Calculations on the reaction [C4H9S]* + MoCp2H2 → H* + [C4H9S]MoH(C5H5)2 (MoCp2H2 = bis(cyclopentadienyl)dihydridomolybdenum) at a full inhibitor layer of butanethiol (bound by BuSH → C4H9S* + ½ H2; 6.1 per nm²) on clean (110) surface of tungsten (lateral cell area: 1.48 nm²) with rev-vdW-DF2//r2SCAN+rVV10 (remark: not checked against measurements; from a constrained structure, not a true saddle) yield a transition-state energy (relative to the separated reactants) of 6.26 eV and an activation barrier (from the adsorbed state) of 6.57 eV.
With r2SCAN+rVV10, we obtain for the reaction Ru(tmm)(CO)3 → Ru(tmm)(CO)2* + CO* (Ru(tmm)(CO)3 = tricarbonyl(trimethylenemethane)ruthenium) at a full inhibitor layer of isopropanol (bound by iPrOH → C3H7O* + ½ H2; 3.4 per nm²), less one molecule per cell, on clean (111) surface of copper (lateral cell area: 1.48 nm²) (remark: not checked against measurements; the inhibitors move aside, over an unknown barrier; the top may be a constrained point on the way into the layer) a transition-state energy (relative to the separated reactants) of -0.03 eV and a shift of the transition-state energy by the inhibitor (inhibited less uninhibited surface, each at its best site) of 0.59 eV.
With optB88-vdW//r2SCAN+rVV10, we obtain for the reaction Mo(CO)6 → Mo(CO)5* + CO* at a full inhibitor layer of butanal (bound by butanal → C4H7O* + ½ H2; 5.6 per nm²) on clean TiN (100) facet (lateral cell area: 1.78 nm²) (remark: not checked against measurements; from a constrained structure, not a true saddle) a transition-state energy (relative to the separated reactants) of 1.36 eV, an activation barrier (from the adsorbed state) of 2.10 eV and a shift of the transition-state energy by the inhibitor (inhibited less uninhibited surface, each at its best site) of 2.17 eV.
Calculations on the reaction [C4H11O3Si]H* + MoO2Cl2 → [C4H11O3Si]MoO2Cl* + HCl at a full inhibitor layer of butyltrihydroxysilane (bound by Si(nBu)(OH)3 → SiC4H11O3* + ½ H2; 5.2 per nm²) on clean (110) surface of molybdenum (lateral cell area: 1.54 nm²) with rev-vdW-DF2//r2SCAN+rVV10 (remark: not checked against measurements; from a constrained structure, not a true saddle; the reference layer relaxed to a lower form; the top may be a constrained point on the way into the layer) yield a transition-state energy (relative to the separated reactants) of 0.83 eV.
Calculations on the reaction [C6H6N]* + Ru(tmm)(CO)3 → [C6H6N]Ru(tmm)(CO)2* + CO (Ru(tmm)(CO)3 = tricarbonyl(trimethylenemethane)ruthenium) at a full inhibitor layer of aniline (bound by aniline → C6H6N* + H*; 2.7 per nm²), less one molecule per cell, on bare amorphous Al2O3 (1.11 nm² cell) with HSE06-D3(BJ)//r2SCAN+rVV10 (remark: not checked against measurements; from a constrained structure, not a true saddle; one patch of a glass that a learned potential made) yield a transition-state energy (relative to the separated reactants) of 1.65 eV and an activation barrier (from the adsorbed state) of 2.73 eV.
With ωB97M-V//r2SCAN+rVV10, we obtain for the reaction O-[C5H10F3Si]* + HfCl4 → O-HfCl3* + [C5H10F3Si]Cl at a full inhibitor layer of (dimethylamino)dimethyl(3,3,3-trifluoropropyl)silane (bound by SiMe2(C2H4CF3)(NMe2) + H* → SiC5H10F3* + C2H7N; 2.1 per nm²), less one molecule per cell, on amorphous SiO2 surface with an OH density of 4.1 nm⁻² (lateral cell area: 1.45 nm²) (remark: not checked against measurements; one patch of a glass that a learned potential made; the slab has a lower form) a transition-state energy (relative to the separated reactants) of 0.18 eV, an activation barrier (from the adsorbed state) of 1.20 eV, a reaction energy (from the separated reactants to the adsorbed products) of -0.98 eV and a reaction energy (from the separated reactants to the separated products) of -0.11 eV.
With HSE06-D3(BJ)//r2SCAN+rVV10, we obtain for the reaction [C4H10O3Si]H* + Hf(NMe2)4 → [C4H10O3Si]Hf(NMe2)3* + HNMe2 (Hf(NMe2)4 = tetrakis(dimethylamido)hafnium) at a full inhibitor layer of butyltrihydroxysilane (bound by Si(nBu)(OH)3 + OH* → SiC4H11O3* + H2O; 4.2 per nm²) on amorphous HfO2 surface with an OH density of 6.7 nm⁻² (lateral cell area: 1.19 nm²) (remark: not checked against measurements; one patch of a glass that a learned potential made; the reference layer relaxed to a lower form) a transition-state energy (relative to the separated reactants) of -0.44 eV, an activation barrier (from the adsorbed state) of 0.30 eV, a reaction energy (from the separated reactants to the adsorbed products) of -1.10 eV and a reaction energy (from the separated reactants to the separated products) of -0.95 eV.
With rev-vdW-DF2//r2SCAN+rVV10, we obtain for the reaction Cu(hfac)2 → Cu(hfac)* + hfac* (Cu(hfac)2 = bis(hexafluoroacetylacetonato)copper) at a full inhibitor layer of (dimethylamino)trimethylsilane (bound by SiMe3(NMe2) → SiC5H14N* + ½ H2; 1.9 per nm²), less one molecule per cell, on clean (0001) surface of ruthenium (lateral cell area: 1.57 nm²) (remark: not checked against measurements; from a constrained structure, not a true saddle) a transition-state energy (relative to the separated reactants) of -3.79 eV and a shift of the transition-state energy by the inhibitor (inhibited less uninhibited surface, each at its best site) of -0.02 eV.